Simulation summary

Formula	Space group	System	Method	Remark	Result
C atom in an interstitial site of the asymmetric 64° (8 $\bar{9}$ 1 12)/(3 2 $\bar{5}$ $\bar{1}$8) GB in hcp Ru	-	site no. 66 of 106 in order of increasing energy from a machine-learning potential, 0.8 solutes per nm²	r2SCAN + Landauer transport	this method missed its lab check on pure metals' clean boundaries	increase in resistance-area product over the clean boundary -0.017 fΩ m²; RA 0.675 fΩ m²; ⟨R⟩ for electrons impinging from the (8 $\bar{9}$ 1 12) grain 52.9 %; ⟨R⟩ for electrons impinging from the (3 2 $\bar{5}$ $\bar{1}$8) grain 54.8 %; area-normalised Landauer conductance, G/A 0.7971 ×10¹⁵ S/m²
amorphous In-Ga-Zn oxide (In:Ga:Zn = 1:2:1)	-	In atom (bonded to 5 O; 3.77 Å from the defect) at an O vacancy holding one H (charge -1; as H on metal; the missing O was bonded to 1 In, 2 Ga and 1 Zn; nearest metals Ga at 1.8 Å, In at 2.0 Å, In at 2.2 Å, Zn at 2.5 Å and In at 3.2 Å)	r²SCAN	such values missed their lab check, which had only other elements; a learned potential made the glass; the structure isn't a minimum in HSE06; metals trap two of the electrons, and in HSE06 such forms are almost never as stable as charge +1	quadrupole coupling constant C_Q of ¹¹⁵In -254 MHz; EFG asymmetry parameter η 0.43
hydroxylated monoclinic ZrO$_{2}$ ($\bar{1}$11) surface with a bridging OH density of 4.5 nm⁻²	-	reaction O-[C3H9Si]* + Zr(NMe2)4 → O-Zr(NMe2)3* + [C3H9Si]NMe2 (Zr(NMe2)4 = tetrakis(dimethylamido)zirconium) at a full inhibitor layer of (dimethylamino)trimethylsilane (bound by SiMe3(NMe2) + H* → SiC3H9* + C2H7N; 3.0 per nm²), less one molecule per cell,, 1.33 nm² supercell	optB88-vdW//r2SCAN+rVV10	not checked against measurements; the top may be a constrained point on the way into the layer	ΔE‡ relative to the separated reactants 0.21 eV
Sn substituting for one Mo atom at a depth of 5.2 Å in Mo(111)	-	-	RPBE on rescaled rev-vdW-DF2 geometries	the same calculation in rev-vdW-DF2 missed its lab check on pure metals	substitution energy referenced to solid α-Sn and solid Mo 1.19 eV
Cu(111) (clean surface)	-	Si atom (bonded to 2 H, and to 2 Cu of the surface) of intact adsorbed SiH2I2, at a coverage of 1.14/nm²	RPBE ΔSCF on r2SCAN+rVV10 geometries	not checked against measurements; partly dissociated, with a bond stretched by over 18%; at best metastable, as a reacted form is lower	Si 2p3/2 CLS (reference: Si bonded to 2 H and 2 I in SiH$_{2}$I$_{2}$ gas, adsorbate-free surface WF added) -3.05 eV
CH$_{3}$C on W(110)	-	-	rev-vdW-DF2	-	d$_{min}$(C–W), adsorbate C to surface W 2.09 Å; length of the C–C bond in the adsorbed state 1.52 Å; intra-adsorbate C–H bond length 1.10 Å
a 4-layer stack of BN in Ab Bc Ca Ab stacking	-	sites lettered from the bottom, anions in capitals	LDA	not checked against measurements	in-plane lattice constant held at the single-layer value 2.489 Å; ΔV (top vacuum − bottom vacuum) 446.1 mV; out-of-plane 2D polarization (positive upward) 3.950 pC/m
Al7BN8	Cm	In on Al's site, an ordered alloy, on the 4b site with 4 N neighbours at a mean 1.90 Å	r2SCAN with HSE06 band edges	the carriers may be the host's own; a charge may not be stable; the host's gap may be too narrow	acceptor ionization energy (0/−) 4.76 eV; E$_{CBM}$ - E(0/−) 0.32 eV
Si	Fd$\bar{3}$m	Ti_i at the interstitial-type Frank partial, Burgers vector 1/3⟨111⟩, line along ⟨110⟩, fault plane (111), core structure: 5/7 ring, with every atom fourfold, one defect per 15.4 Å of line	r²SCAN	this method missed its lab check	segregation energy to the dislocation with E$_{F}$ at VBM + 0.16 eV, sign chosen so that positive means attraction 0.61 eV; segregation energy to the dislocation with E$_{F}$ at VBM + 0.42 eV, sign chosen so that positive means attraction 0.70 eV
wz-GaN:Sr,Hf with 25% Sr and 25% Hf as percentages of all cation sites	-	zero external stress, random alloy modelled by one Ga$_{24}$Sr$_{12}$Hf$_{12}$N$_{48}$ SQS, no domain walls	HSE	not checked against measurements	piezoelectric modulus e$_{33}$ 1.52 C/m²; piezoelectric modulus e$_{31}$ -0.41 C/m²; piezoelectric modulus e$_{15}$ -0.25 C/m²; e$_{31}$,eff of a substrate-clamped thin film -1.28 C/m²
borophosphosilicate glass with three B and two P to 14 Si (modelled as Si28B6P4O75)	-	one HF molecule, at one cell's lowest site, centred 2.1 Å from the nearest atom of the undisturbed glass, closest contact H to O 1.39 Å, at rest	r2SCAN+rVV10	the glass is a bond-switching model; for the intact gas, which may also react with the glass	maximum guest harmonic frequency in the frozen-host approximation 2650 cm-1; harmonic wavenumber ν̃ of the 2nd highest guest mode in a rigid glass matrix 990 cm-1; 3rd highest harmonic eigenfrequency of the guest with the glass immobilised 950 cm-1; 4th highest harmonic frequency of the guest (host atoms fixed) 340 cm-1; 5th highest harmonic frequency of the guest (host atoms fixed) 190 cm-1; 6th highest harmonic frequency of the guest (host atoms fixed) 170 cm-1
S substituting for Si at the Σ5 (310)[001] symmetric tilt grain boundary in fluorite CoSi2	-	1.12 at/nm² of solute	r²SCAN	not checked against measurements; a lower structure may exist	segregation energy at the most favourable site relative to the corresponding bulk CoSi$_{2}$ site, negative if bound -1.34 eV
the gas-phase dissociative electron attachment e⁻ + AlMe(OtBu) → Al(OtBu) + CH3⁻	-	-	r2SCAN-D4//ωB97X-D3(BJ)	not checked against measurements	thermochemical onset at 0 K 1.61 eV
Sr2Cu6P5	I4/mmm	r2SCAN structure	r2SCAN + Boltzmann transport with a constant mean free path	this method missed its lab check	ordinary Hall effect (OHE) coefficient in a weak a-axis magnetic field at 295 K (negative for electrons) 16.6 ×10⁻¹⁰ m³/C; initial slope dρ_H/dB of the ordinary Hall resistivity at 295 K for B ∥ c (negative if electron-like) 2.37 ×10⁻¹⁰ m³/C; ordinary R$_{H}$ at 295 K (low-field limit, directional average, negative if electron-like) 11.8 ×10⁻¹⁰ m³/C
gaseous CuCl(vtms)	-	name: chloro(vinyltrimethylsilane)copper	PBE0-D3(BJ)//ωB97X-D3(BJ)	not checked against measurements	electron affinity at the fixed neutral geometry 0.31 eV; EA (adiabatic) 0.78 eV; vertical electron detachment energy of the anion 1.17 eV
wz-GaN:Ca,Zr with 16.7% Ca and 16.7% Zr as percentages of all cation sites	-	no applied stress, one SQS realization with cell contents Ga$_{32}$Ca$_{8}$Zr$_{8}$N$_{48}$	r²SCAN	not checked against measurements	longitudinal wave velocity along the c axis at constant electric displacement 6.61 km/s
W(110)/monoclinic HfO$_{2}$(010)/W(110) heterostructure with 5.6 added O atoms per nm² and Al replacing one Hf atom	-	in m-HfO$_{2}$, 3.0 Å from the outermost atomic plane of the electrode at interface 1, coordinated by 6 O, 9.4×10¹³ cm⁻²	LAK	one site in one model; not checked against measurements	ΔE$_{f}$ at the electrode E$_{F}$, fcc Al and hcp Hf as chemical-potential references 1.69 eV
neutral Rb atom interacting with a neutral Lu atom in vacuum	-	most stable electronic state found within the spin-unrestricted approach	scalar-relativistic LDA	unlike r2SCAN's	N↑ − N↓ at 0.5 Å separation 0.00; N↑ − N↓ at 1.2 Å separation 2; N↑ − N↓ at 1.3 Å separation 2; N↑ − N↓ at 1.4 Å separation 2; N↑ − N↓ at 1.5 Å separation 2
vapor-phase elimination of atomic Cl from HOCl to give OH	-	-	ωB97M-V//ωB97X-D3(BJ)	not checked against measurements	dissociation energy at 0 K 2.38 eV
gas-phase abstraction from AlCl₃ by SiH₃ to form AlCl₂ and SiH₃Cl	-	-	PBE0-D3(BJ)//ωB97X-D3(BJ)	the same calculation in ωB97M-V missed its lab check on activation energies; the saddle lies below the separated products	enthalpy of activation at 298 K (doublet pathway, from separated reactants) 4.8 kJ mol⁻¹
GaN (P63mc) with Mg on 6.25% of the Ga sites (2.7×10²¹ cm⁻³)	-	periodic array of neutral dopants, at the undoped r2SCAN lattice, no spin-orbit coupling	r²SCAN	not checked against measurements	doping-induced energy shift of the lowest VBM sublevel, minority spin -0.274 eV; share of the valence-band-edge spectral weight in its lowest-energy split component (minority spin) 15 %; energy shift on doping of the second-lowest component of the split valence band maximum in the minority-spin channel 0.160 eV; minority-spin spectral weight of the second-lowest level of the split valence band edge 82 %
am-In$_{2}$O$_{3}$	-	O atom (of a hydroxyl; neighbours In at 2.27 Å (which has 6 O), In at 2.33 Å (6 O); H at 0.978 Å; 0.98 Å from the defect) at interstitial H (charge +1; as a hydroxyl; nearest metals In at 2.6 Å, In at 2.8 Å, In at 2.9 Å, In at 3.2 Å and In at 3.3 Å), 1 eV broadening, energies calibrated against the measured ZnO peak	r2SCAN with a full core hole	not checked against measurements; a learned potential made the glass	σ$_{peak}$ (O K-edge absorption, 1st of 2 peaks) 1.50 Mb; O K-edge absorption cross section at the 2nd of 2 peaks 0.96 Mb
rhombohedral LaAlO$_{3}$	-	O vacancy defect neighboring an O vacancy defect, charge-state-specific ground-state geometry	DD-r2SCAN	a doubtful electronic state; its two charges lie on unlike sites or axes; not checked against measurements	E(2+/+) - E$_{VBM}$ 4.23 eV
Ti(CH$_{3}$)(ads) → Ti(CH$_{2}$)(ads) + H(ads) on TiN(100) with mixed N/Ti termination	-	-	RPBE//rev-vdW-DF2	this method puts whole depositions too far uphill	reaction energy at infinite separation of the adsorbed species 0.83 eV
GeCl$_{4}$/α-Al$_{2}$O$_{3}$(0001) (clean surface)	-	coverage 0.73 per nm², reacted: split into GeCl3 (on Al and O) and Cl (on Al), 1 Ge-Cl bond opened	rev-vdW-DF2//r2SCAN+rVV10	not checked against measurements; other products may be lower	reaction energy for chemisorption from the gas, with reaction at the surface (negative = exothermic) -1.70 eV
CH3CHCH adsorbed on Si-terminated TaSi2(10-12)	-	-	r2SCAN+rVV10//rev-vdW-DF2	the same calculation in rev-vdW-DF2 missed its lab check	formation energy relative to CH$_{4}$(g) and H$_{2}$(g) 2.26 eV
amorphous HfO2 with 6.7 OH per nm²	-	reaction MoO2Cl2 → MoO2Cl* + Cl* at a full inhibitor layer of acetylacetone (enol) (bound by Hacac + OH* → C5H7O2* + H2O; 3.3 per nm²), 1.19 nm² cell	optB88-vdW//r2SCAN+rVV10	not checked against measurements; a surface atom is drawn up, over an unknown barrier; one patch of a glass that a learned potential made	reaction energy to the adsorbed products, relative to the separated reactants -0.40 eV
the gas-phase dissociation SnH2(NMe2)2 → SnH2(NMe2) + NMe2	-	-	B2GP-PLYP-D3(BJ)//ωB97X-D3(BJ)	not checked against measurements	dissociation energy at 0 K 2.48 eV
Si$_{2}$N$_{2}$O in non-crystalline form	-	one Kr atom, within a ring of 6 Si, 3 N and 3 O at a single cell's bottleneck, centred 1.46 Å from the nearest atom of the undeformed glass, tightest contact 2.24 Å between Kr and Si	r2SCAN on r2SCAN+rVV10 geometries	not checked against measurements; a learned potential made the glass; bonds of the glass change; counted from a lower form of the glass	migration barrier from the lowest-energy site to the highest saddle point on the most favorable path through the glass 6.93 eV
Ta$_{2}$C	P$\bar{3}$m1	diffusion of interstitial W	r²SCAN	not checked against measurements	activation energy for migration within the (001) plane 2.76 eV; upper limit on the migration energy for diffusion in all three dimensions 3.54 eV; formation energy of the highest transition state for W migration, referenced to bulk W 11.11 eV
thermal ABC-type ALD of Al$_{3}$Ti (A = TiF$_{4}$, B = Al(CH$_{3}$)$_{2}$Cl, C = H$_{2}$) on Al-terminated Al$_{3}$Ti(110)	-	doses: 10 Pa for 2 s then 100 Pa for 10 s then 100 Pa for 10 s, with 5 s purges	a mean-field microkinetic model on rev-vdW-DF2 (worse than guessing on published processes)	this model missed its lab check; saturation is unsure, as dense layers rebuild the surface; no growth of Al3Ti, with solid TiC favoured; that may be false, as this functional puts deposition too far uphill; not yet steady	net areal density of Al atoms added per cycle at 100 °C 0.085 atoms/nm²; net areal density of Ti atoms added per cycle at 100 °C 0.15 atoms/nm²
Al$_{2}$O$_{3}$ film on the Al$_{0.25}$Ga$_{0.75}$N(0001) substrate	-	N atom (bonded to 2 Al at 1.90 to 1.92 Å and 2 Ga at 1.96 to 1.97 Å; 6.1 Å into the Al0.25Ga0.75N from the interface at the N face (000-1) of Al0.25Ga0.75N) in a stack	HSE	one small model of the interface; the glass has partly ordered	ground-state intrinsic atomic orbital (IAO) charge on the nitrogen atom -0.96 e